Calculated properties

At the DFT (PBEsol) level, a film with its surfaces parallel to the (010) planes of Ge1 In5 (ca. 8 Å thick, outermost indium exchanged for gallium) shows a WF of 4.21 eV. According to DFT (PBEsol), the (100) surface of La2PdO2 (I4/mmm) (5.9 Å film) has a WF of 2.73 eV.